Computed values

DFT (r2SCAN) run on pyrochlore Lu2Ru2O7 finished: mass per unit volume = 8.69 g/cc, signed distance to the hull of all other phases (positive above) = -16 meV/atom, cohesive energy = 6.16 eV atom⁻¹
DFT (r2SCAN) run on Ba3 Ir1 O5 [Immm] finished: mass per unit volume = 7.58 g/cc, signed distance to the hull of all other phases (positive above) = 18 meV/atom, cohesive energy = 5.32 eV atom⁻¹
DFT (r2SCAN) run on Al1 C4 Ga8 V11 [C2], spin-unpolarized finished: mass per unit volume = 6.84 g/cc, cohesive energy = 4.91 eV atom⁻¹, total density of states (TDOS) at EF = 0.501 per eV per atom
DFT (r2SCAN) run on K1 Nb1 O6 Te1 [P-31c] finished: mass per unit volume = 4.13 g/cc, signed distance to the hull of all other phases (positive above) = 60 meV/atom, cohesive energy = 4.94 eV atom⁻¹
r2SCAN+rVV10 run on Ca2 Cu1 P3 Zn2 [P6_3/mmc] finished: mass per unit volume = 4.12 g/cc, signed distance to the hull of all other phases (positive above) = -1 meV/atom, cohesive energy = 3.73 eV atom⁻¹
DFT (r2SCAN) run on HfTi3O8 [P-1] finished: mass per unit volume = 6.09 g/cc, signed distance to the hull of all other phases (positive above) = 50 meV/atom, cohesive energy = 6.99 eV atom⁻¹
DFT (r2SCAN) run on Ag4 Zr3 [I4/mmm] finished: mass per unit volume = 8.56 g/cc, signed distance to the hull of all other phases (positive above) = 8 meV/atom, cohesive energy = 4.17 eV atom⁻¹, total density of states (TDOS) at EF = 0.41 per eV per atom
DFT (r2SCAN) run on NaCl-type TiB finished: mass per unit volume = 4.20 g/cc, cohesive energy = 5.81 eV atom⁻¹, total density of states (TDOS) at EF = 0.565 per eV per atom [experimental value: TiB (Pnma): density 4.56 g/cm³, cohesive energy 279 kcal/mol, or 6.05 eV per atom (298 K)]
DFT (r2SCAN) run on SmCuS2 [P21/c] finished: mass per unit volume = 5.97 g/cc, signed distance to the hull of all other phases (positive above) = -31 meV/atom
DFT (r2SCAN) run on Mo1 Sc2 [Cmme] finished: mass per unit volume = 4.84 g/cc, signed distance to the hull of all other phases (positive above) = 189 meV/atom, cohesive energy = 4.36 eV atom⁻¹, total density of states (TDOS) at EF = 1.11 per eV per atom
DFT (r2SCAN) run on SrAg2In [Pnma] finished: mass per unit volume = 6.86 g/cc, signed distance to the hull of all other phases (positive above) = 41 meV/atom, cohesive energy = 2.80 eV atom⁻¹, total density of states (TDOS) at EF = 0.33 per eV per atom
r2SCAN+rVV10 run on Cu2 Hg1 S2 Sn1 Te2 [P1] finished: mass per unit volume = 6.35 g/cc, signed distance to the hull of all other phases (positive above) = 56 meV/atom, cohesive energy = 3.21 eV atom⁻¹
r2SCAN+U run on La2MoO5 [P4/m] finished: mass per unit volume = 6.14 g/cc, signed distance to the hull of all other phases (positive above) = 51 meV/atom
r2SCAN+rVV10 run on Sb2Se [P-3m1] finished: mass per unit volume = 6.15 g/cc, signed distance to the hull of all other phases (positive above) = 20 meV/atom, cohesive energy = 2.90 eV atom⁻¹, total density of states (TDOS) at EF = 0.04 per eV per atom
r2SCAN+rVV10 run on F6 Li1 Rb1 Sn1 [P-31c] finished: mass per unit volume = 3.65 g/cc, signed distance to the hull of all other phases (positive above) = 42 meV/atom, cohesive energy = 4.25 eV atom⁻¹
DFT (r2SCAN) run on Ag2 Ba2 Te3 [C2/m] finished: mass per unit volume = 6.12 g/cc, signed distance to the hull of all other phases (positive above) = 32 meV/atom, cohesive energy = 3.61 eV atom⁻¹
r2SCAN+rVV10 run on Cu3 Ti5 [P4/mmm] finished: mass per unit volume = 6.01 g/cc, signed distance to the hull of all other phases (positive above) = 24 meV/atom, cohesive energy = 4.72 eV atom⁻¹, total density of states (TDOS) at EF = 0.65 per eV per atom
DFT-PBEsol run on Ag2 Hg1 Se4 Si1 [I-42m] finished: mass per unit volume = 6.28 g/cc, signed distance to the hull of all other phases (positive above) = 17 meV/atom, total density of states (TDOS) at EF = 0.00 per eV per atom
DFT (r2SCAN) run on Ti2 W1 [P-3m1] finished: mass per unit volume = 9.47 g/cc, signed distance to the hull of all other phases (positive above) = 46 meV/atom, cohesive energy = 5.77 eV atom⁻¹, total density of states (TDOS) at EF = 1.02 per eV per atom
DFT (r2SCAN) run on Sc10In3Te3 [P-62m] finished: mass per unit volume = 5.27 g/cc, signed distance to the hull of all other phases (positive above) = 35 meV/atom, cohesive energy = 4.14 eV atom⁻¹, total density of states (TDOS) at EF = 0.49 per eV per atom
r2SCAN+rVV10 run on Cd2 Mg1 Se4 Zn1 [I-4] finished: mass per unit volume = 5.00 g/cc, signed distance to the hull of all other phases (positive above) = 12 meV/atom, cohesive energy = 3.05 eV atom⁻¹
r2SCAN+rVV10 run on I4 In1 Li1 O12 [P-1] finished: mass per unit volume = 5.13 g/cc, signed distance to the hull of all other phases (positive above) = -2 meV/atom, cohesive energy = 3.23 eV atom⁻¹
DFT-PBEsol run on Nb36MnSi23 [Pmm2] finished: mass per unit volume = 7.18 g/cc, signed distance to the hull of all other phases (positive above) = 44 meV/atom, total density of states (TDOS) at EF = 0.61 per eV per atom
DFT (r2SCAN) run on Al1 Cu1 Hg2 Te4 [I-4] finished: mass per unit volume = 6.68 g/cc, signed distance to the hull of all other phases (positive above) = -2 meV/atom, cohesive energy = 2.50 eV atom⁻¹
r2SCAN+rVV10 run on Cu1 O3 Sr2 [Immm] finished: mass per unit volume = 5.55 g/cc, signed distance to the hull of all other phases (positive above) = -35 meV/atom, cohesive energy = 5.14 eV atom⁻¹
DFT (r2SCAN) run on Al1 Lu1 Pd1 [P-62m] finished: mass per unit volume = 9.03 g/cc, signed distance to the hull of all other phases (positive above) = 17 meV/atom, cohesive energy = 4.91 eV atom⁻¹, total density of states (TDOS) at EF = 0.57 per eV per atom
DFT (r2SCAN) run on As1 Cd1 P1 [Pna2_1] finished: mass per unit volume = 4.73 g/cc, signed distance to the hull of all other phases (positive above) = 27 meV/atom, cohesive energy = 2.59 eV atom⁻¹
DFT (r2SCAN) run on Ba2CaCu2HgO6 (Hg1212) finished: mass per unit volume = 6.41 g/cc, signed distance to the hull of all other phases (positive above) = 0 meV/atom, cohesive energy = 4.51 eV atom⁻¹
DFT (r2SCAN) run on Lu2AuZn [Fm-3m] finished: mass per unit volume = 12.02 g/cc, signed distance to the hull of all other phases (positive above) = 10 meV/atom, cohesive energy = 4.04 eV atom⁻¹, total density of states (TDOS) at EF = 0.57 per eV per atom
r2SCAN+rVV10 run on Hg1 In1 Sb1 Te1 [R3m] finished: mass per unit volume = 6.74 g/cc, signed distance to the hull of all other phases (positive above) = 26 meV/atom, cohesive energy = 2.37 eV atom⁻¹, total density of states (TDOS) at EF = 0.00 per eV per atom
r2SCAN+U run on Cr1 Cu1 O6 Te1 [P4_2nm] finished: mass per unit volume = 6.07 g/cc, signed distance to the hull of all other phases (positive above) = 48 meV/atom, total density of states (TDOS) at EF = 0.22 per eV per atom
DFT-PBEsol run on half-Heusler TiRhSn finished: mass per unit volume = 7.88 g/cc, signed distance to the hull of all other phases (positive above) = 97 meV/atom, total density of states (TDOS) at EF = 1.84 per eV per atom